Computed values

D019 Ir3W, Pt_Ir defect, on 1 of 18 sublattice sites by DFT (r2SCAN) => ΔE_sub 0.45 eV
(101)-oriented PtIr8 surface (I4/mmm), 3.5 Å thin film by DFT (r2SCAN) => workfunction 5.15 eV
CoNi2Cu (I4/mmm), (100) surface, 5.2 Å film by mTASK => net magnetic moment μ 0.85 μB per atom
NiZr3O (Cmcm), Ge_Ni defect, on 1 of 6 sublattice sites by DFT (PBEsol) => ΔE_sub -0.49 eV
In3Zn2La2 (P21/m), Ga_Zn defect, on 1 of 8 sublattice sites by DFT (r2SCAN) (remark: doubtful: the average over energy may be far from the value at the Fermi level itself, and can even change the other way) => average DOS within approximately ±0.4 eV of the Fermi level 0.381 states/eV per atom
Ga6ZrHf (P4/mmm), V_Ga[0] defect (next to 8 Ga and 4 Hf), 32-atom supercell, referenced to the pure elements by PET-OMAD-S (machine-learned potential) => E_f 0.41 eV
Co2Rh2MoTa3 (Fmm2) by DFT (PBEsol) => average distance from Ta to its 12 nearest neighbors 2.731 angstrom
Cu4Y3Si2 (C2/m) by PET-OMat-S (machine-learned potential) (remark: without LO-TO splitting) => highest-frequency Γ mode without LO–TO splitting 326 1/cm
Ag2HgSnSe4 (Pmn21) by SCAN (remark: doubtful: it includes the strain energy of another functional's geometry) => E_form -0.24 eV per atom
In3Cu8Ag (Cm) by r2SCAN+D4 => average DOS within approximately ±0.4 eV of the Fermi level 0.355 states/eV per atom
VTaO5 (Pnma) by B3PW91 => computed largest energy gap near the Fermi level 3.827 eV, computed energy gap between occupied and unoccupied states 3.827 eV
(101)-oriented Cu2Ag3 surface (P4/nmm), 8.4 Å thin film by HSE12 (remark: doubtful) => workfunction 4.11 eV
plutonium ditelluride (PuTe2) (P4/nmm), (101) slab, 7.8 Å thin film by DFT (r2SCAN) => workfunction 4.92 eV
(100)-oriented Ru7Nb6Ta surface (C2/m), 9.2 Å thin film by hybrid DFT (HSE06) (remark: doubtful: it includes the strain energy of another functional's geometry) => surface energy 2.91 J/m^2
Ni3Ca2O8 (C2/m) by DFT (r2SCAN) => volume per atom 11.1 Å³ per atom
Sr3GeO (Imma) by hybrid DFT (HSE06) => computed largest energy gap near the Fermi level 0.644 eV, computed energy gap between occupied and unoccupied states 0.644 eV
LiNaRb2Te2 (P-4m2), I_Te defect, on 1 of 8 sublattice sites by DFT (r2SCAN) => a 5.129 angstrom, c-axis length 8.403 angstrom, mean dopant–neighbour distance over the 4 closest atoms 3.386 angstrom, lattice volume change on a per-atom basis 4.530 %
Ga9Fe13 (C2/m), V_Fe[0] defect (site 4 of 6), calculated in a cell of 44 atoms by BEEF-vdW => average DOS within approximately ±0.4 eV of the Fermi level 0.763 states/eV per atom, spin polarisation of the electronic states near the Fermi level -46.23 %, net spin magnetisation per cell 54.02 Bohr magnetons, largest single-site spin moment (m_max) 2.406 Bohr magnetons
Hf2CuGa (Fm-3m), (110) surface, 4.6 Å film by DFT (r2SCAN) => mean nearest-neighbour distance 2.655 angstrom, film thickness t from the outermost nuclear positions 3.014 angstrom, shortest interatomic distance 2.600 angstrom
Ni6Ti5Mg (C2/m), Mg_Ti[0] defect (site 3 of 3), calculated in a cell of 24 atoms by DFT (r2SCAN) => max. displacement of host atoms 0.228 angstrom
MgCdO2 (Pmmn), (100) surface, 9.4 Å film by r2SCAN+rVV10 => IP 4.77 eV
Ir2Si (Pnma), Pt_Ir defect (site 1 of 2), on 1 of 16 sublattice sites by hybrid DFT (HSE06) (remark: doubtful: it includes the strain energy of another functional's geometry) => ΔE_sub 0.07 eV
(001)-oriented CdK2GeSe4 surface (I-42m), 16.9 Å thin film by hybrid DFT (HSE06) => computed bandgap energy 0.60 eV
stannite InMn2CuSe4, Fe_Mn defect, on 1 of 8 sublattice sites by mBEEF => net spin magnetisation per cell 1 Bohr magnetons, largest single-site spin moment (m_max) 4.368 Bohr magnetons